CsClF4 in Immm, gap: HSE06 / the Bethe-Salpeter equation (on r2SCAN's bands, from HSE06's gap) / optical gap (first bright exciton, based on the HSE06 fundamental gap): 3.61 eV
Tl3BaBr5 in P2_12_12_1, gap: HSE06 / the Bethe-Salpeter equation (on r2SCAN's bands, from HSE06's gap) / optical gap (first bright exciton, based on the HSE06 fundamental gap): 3.70 eV
Y2Si2O7 in P21/m, gap: HSE06 / the Bethe-Salpeter equation (on r2SCAN's bands, from HSE06's gap) / optical gap (first bright exciton, based on the HSE06 fundamental gap): 6.48 eV
MgAl2H8 in C2/m, gap: HSE06 / the Bethe-Salpeter equation (on r2SCAN's bands, from HSE06's gap) / optical gap (first bright exciton, based on the HSE06 fundamental gap): 4.39 eV
α-Na2MoO4, gap: HSE06 / the Bethe-Salpeter equation (on r2SCAN's bands, from HSE06's gap) / optical gap (first bright exciton, based on the HSE06 fundamental gap): 3.34 eV
Tl2ThF6 in P-62m, gap: HSE06 / the Bethe-Salpeter equation (on r2SCAN's bands, from HSE06's gap) / optical gap (first bright exciton, based on the HSE06 fundamental gap): 4.02 eV
Ca2H(BH4)3 in P1, gap: HSE06 / the Bethe-Salpeter equation (on r2SCAN's bands, from HSE06's gap) / optical gap (first bright exciton, based on the HSE06 fundamental gap): 3.54 eV
vacancy-ordered double perovskite Cs2TeBr6 in Fm-3m, gap: HSE06 / the Bethe-Salpeter equation (on r2SCAN's bands, from HSE06's gap) / optical gap (first bright exciton, based on the HSE06 fundamental gap): 2.35 eV
Sr2As2O3Se2 in C2/c, gap: HSE06 / the Bethe-Salpeter equation (on r2SCAN's bands, from HSE06's gap) / optical gap (first bright exciton, based on the HSE06 fundamental gap): 2.77 eV
MgGe(BO3)2 in R-3, gap: HSE06 / the Bethe-Salpeter equation (on r2SCAN's bands, from HSE06's gap) / optical gap (first bright exciton, based on the HSE06 fundamental gap): 5.78 eV